According to mBEEF, CsRbSi2H4 (P1) has a formation enthalpy of -0.19 eV atom⁻¹.

According to PBEsol+D3(BJ), In2SnS5 (P1) has a formation enthalpy of -0.46 eV atom⁻¹.

At the DFT-r2SCAN level, Ti5Ru4Al (P4/mmm) shows a formation enthalpy of -0.74 eV atom⁻¹.

At the PET-OMAD-S (machine-learned potential) level, In2SeI4 (I4/mmm) shows a formation enthalpy of -0.35 eV atom⁻¹.